Simulation summary

compound	space group	system	theory	remark	result
Σ13 (001) twist grain boundary in fcc Al	-	-	r2SCAN	this method missed its lab check	grain boundary energy 0.477 J/m²; excess volume per area 0.27 Å
GaInO4Zn	P2/m, No. 10	Sb atom occupying a Ga lattice site, Ga and Zn ordered in rows, charge +1, spin 1/2, about Cs symmetry, nucleus: O with 1 Ga at 1.91 Å, 2 Zn at 2.06 Å and 1 Sb at 2.15 Å, 2.15 Å from the atom with the most spin	DD-PBE0 on HSE06 geometries	this charge is never the stable one	isotropic ¹⁷O hyperfine coupling a -72.9 MHz; axial ¹⁷O hyperfine coupling b (A∥ = a + 2b) -10.5 MHz; quadrupole coupling eQVzz/h of ¹⁷O -2.33 MHz; net spin on the atom (in its Voronoi cell) 0.070 electrons
a-Al2O3 with an OH site density of 7.2 sites/nm²	-	reaction WF6 → WF5* + F* at a full inhibitor layer of bis(dimethylamino)dimethylsilane (bound by SiMe2(NMe2)2 + H* → SiC4H12N* + C2H7N; 1.8 per nm²), 1.11 nm² supercell, gas pressure 10 Pa	transition-state theory on r²SCAN+rVV10	not checked against measurements; a product has no bond to the surface, and might desorb; a surface atom is drawn up, over an unknown barrier; from a constrained structure, not a true saddle; one patch of a glass that a learned potential made; other bonds change too; the slab has a lower form; the top may be a constrained point on the way into the layer; with estimated vibrations	log10 of the net rate per site in s⁻¹, ignoring competing reactions (250 °C) 0.6; log10 of the net rate per site in s⁻¹, ignoring competing reactions (400 °C) 0.5; log10 of the net rate per site in s⁻¹, ignoring competing reactions (550 °C) 0.0
isolated Br⁰–Re⁰ atom pair	-	lowest unrestricted SCF solution located	scalar-relativistic r²SCAN	-	expectation value of S² (0.35 Å apart) 2.01; expectation value of S² (0.4 Å apart) 2.01; expectation value of S² (0.45 Å apart) 2.02; expectation value of S² (0.5 Å apart) 2.05; expectation value of S² (0.6 Å apart) 2.02; expectation value of S² (0.7 Å apart) 2.01
V_N near the Si3N4/GaN interface on the polar faces of GaN	-	GaN (000-1) N-face against Si3N4, interface 2, 6.0 Å into GaN, site bonded to 4 Ga	HSE06	one site in one model	net spin moment (charge state +1) 0.00 μB; shortest distance across the vacancy, Ga-Ga (charge state +1) 3.19 Å
AlRh	Pm-3m, No. 221	cleavage fracture on (111) planes, interlayer spacing 0.86 Å at the cut, Al termination on one face and Rh on the other	PBEsol on rescaled r²SCAN geometries	not checked against measurements	relaxed work of separation (both faces together, in the 1×1 cell) 5.05 J/m²; rigid work of separation (both faces together, unrelaxed) 5.40 J/m²; peak traction (in rigid separation, estimated at r2SCAN's peak opening) 30.4 GPa
one Xe atom on free-standing monolayer h-BN with a four-atom hole (one N and its three neighbours) whose 6 rim atoms are replaced by O	-	-	rev-vdW-DF2 on r²SCAN+rVV10 geometries	r2SCAN+rVV10 missed its lab check on the few such cases measured; partly strain, at r2SCAN+rVV10's lattice constant	energy relative to the free gas (at the transition state for passing through) 3.06 eV; barrier to pass through the sheet from its physisorption well 3.23 eV
non-crystalline SiBCN with 8 atom % H (represented by Si28B24N54C8H10)	-	reaction B-N + NH3 → B-NH2 + H-N of one molecule with one B-N bond, at a representative 1.58 Å B–N bond, attacked B coordinated by 3 N, leaving N by 3 B and 1 Si at 103°, 106° and 136° to the bond	r²SCAN on r²SCAN+rVV10 geometries	barely checked against measurements; the glass is a bond-switching model; this glass's gap and easiest reactions may be those of defects; probably about 0.2 eV too low, to judge by coupled cluster on molecules	transition-state energy (relative to the free gas and the empty glass) 2.09 eV
the gas-phase dissociation Au(CNMe) → Au + CNMe	-	CNMe: methyl isocyanide	r²SCAN-D4//ωB97X-D3(BJ)	not checked against measurements	bond dissociation energy at 0 K 1.35 eV
aqueous cleavage of the Si-Ge bond of SiH-Ge at a corner of a ten-atom cage cut from silicon and capped with H, as on a (111) face, with Si elsewhere (a cluster model of SiGe) by OH⁻	-	3 extra explicit H2O, [etchant] = 1 M, direct route, no adduct	PBE0-D3(BJ)/SMD//B3LYP-D4	this method missed its lab check; ωB97M-V's barriers for Ge and SiGe are far above those from measured etch rates	Gibbs energy barrier at 25 °C (largest rise from the reactants or any minimum reached first) 55.1 kJ/mol; log10 of the Eyring rate per bond in s⁻¹ (25 °C, 1 mol/L of etchant) 3.1
GaN	-	antisite N on the Ga sublattice, spin magnetic moments of 1 and 2 μB in charge states -1 and -2, respectively	HISS + one-dimensional multiphonon theory with HSE06 coupling	the spin is unsure; from an extrapolated curve; other routes probably dominate; such values missed their lab check badly, and real capture can be far faster	direct multiphonon capture cross-section at 300 K (hole capture at charge -2) 4.4e-22 cm²
the reaction CH2CH* + O* → CH2C* + OH* on Ni(111)	-	-	rev-vdW-DF2	-	C-H distance in the transition state (breaking bond) 1.39 Å; H-O distance in the transition state (forming bond) 1.31 Å; magnitude of the transition state's imaginary frequency (rigid slab) 1533 cm-1; net Bader charge on the adsorbate in the transition state -1.05 e; zero-point correction to the forward barrier -0.13 eV